First-principles data

At the r2SCAN level, the Rh-Au-Sn compound RhAuSn4 [P4/mmm, No. 123] shows a computed band gap of 0.00 eV.
According to r2SCAN, BaBiO3 [R3] has a computed band gap of 2.00 eV.
According to HSE06, Ra4CaS5 (radium calcium sulfide) [R-3m, No. 166] has a computed band gap of 3.17 eV.
According to HSE06, Br1 Cl2 Dy1 N1 Sm1 [C2/m, No. 12] (remark: 4f levels left out) has a computed band gap of 3.08 eV.
At the HSE06 level, Cs2KCuF6 (cesium potassium copper fluoride) [Fm-3m, No. 225] shows a computed band gap of 4.32 eV.
At the HSE06 level, C26H36N2O4 [P-1] shows a computed band gap of 3.49 eV.
At the r2SCAN level, Ti10CrBi4Sb (titanium chromium bismuth antimonide) [I422, No. 97] shows a computed band gap of 0.00 eV.
At the HSE06 level, KLi2SrH5 (potassium lithium strontium hydride) [P4/mmm, No. 123] shows a computed band gap of 1.67 eV.
At the HSE06 level, colusite Cu13Ge3MoS16 shows a computed band gap of 0.00 eV.
According to HSE06, C1 O5 Tb2 [Cmcm, No. 63] (remark: 4f levels left out) has a computed band gap of 5.96 eV.
According to HSE06, C30H30ClNO6S [P1, No. 1] has a computed band gap of 3.66 eV.
According to HSE06, Sr2MnPdO6 (strontium manganese palladium oxide) [R-3, No. 148] has a computed band gap of 0.92 eV.
According to HSE06, ordered Cs0.5Li0.5GdO2 [Cmcm, No. 63] has a computed band gap of 4.91 eV.
At the r2SCAN level, ScMgAu [P63/mmc] shows a computed band gap of 0.00 eV.
At the HSE06 level, C12H26Br2CaN6O8 [P-1, No. 2] shows a computed band gap of 5.53 eV.
According to HSE06, Ca2YbReO6 (calcium ytterbium rhenium oxide) [P21/c, No. 14] has a computed band gap of 1.32 eV.